DFT results

CsNbN2 in Fd-3m, cubic was studied in r2SCAN+rVV10, where its ρ_calc equals 4.83 g/cm^3, its energy relative to competing phases equals 16 meV atom⁻¹ and its cohesive energy (E_coh) equals 5.33 eV per atom.
BiF3 in R-3, rhombohedral was studied in HSE, where its theoretical E_gap equals 5.83 eV.
Within GGA-PBEsol, MgThS3 in Cmcm, orthorhombic is found to have a ρ_calc of 5.64 g/cm^3.
NiP in Pbca, orthorhombic was studied in r²SCAN, where its theoretical E_gap equals 0.00 eV.
Within an optimally tuned hybrid (PBE-based, with a spin-orbit correction), GaSbO4 in Cmmm, orthorhombic is found to have a theoretical optimally tuned hybrid-functional separation between the lowest direct gap and the fundamental gap of 0.00 eV.
Hf2V3Os in R-3m, rhombohedral was studied in anisotropic Eliashberg theory in PBEsol, where its T_c (aniso. Eliashberg) equals 0.0 K.
Ge4Te2IBr3 in R3m was studied in HSE, where its theoretical E_gap equals 1.54 eV.
Within r²SCAN, Cs2Sn2O3 in Pmmn, orthorhombic is found to have a theoretical E_gap of 1.62 eV.